First-principles data

Formula; Symmetry; Functional; Result
Eu3Dy2Si3; Cmm2; r2SCAN; "density ρ 6.81 g/cm3; E_compound − E_competing phases 17 meV/atom; N(E_F) 0.46 per eV per atom"
Ca2InGaON2; Pnma; r2SCAN; mean atomic volume 14.6 Å³/atom
MgScSbO5; Cc; r2SCAN+rVV10; heat of formation -2.72 eV atom⁻¹
Zn2MnVN4; I-42m; r2SCAN; mean atomic volume 11.4 Å³/atom